DFT results

| Compound | Case | Functional | Remark | Length of the jump through the saddle point [Å] | Greatest start-to-end displacement of an atom of the glass matrix in the activated hop [Å] | Energy barrier for that single jump from its higher-energy side at coarser settings [eV] | Diffusion barrier of that individual hop from its more stable site, with coarser settings [eV] |
|---|---|---|---|---|---|---|---|
| a-SiO2 | one Ne atom, one amorphous cell, at its Si6O6 ring bottleneck, nearest atom 2.3 Å from the center in the gas-free matrix, minimum penetrant–matrix distance Ne–O 2.51 Å | r2SCAN+rVV10 | a learned potential made the glass | 4.3 | 0.1 | 0.33 | 0.36 |